{"formula": "AuCu3Pd2", "sg": "#123", "xc": "DFT-HSE06", "E_f [eV per atom]": -0.2}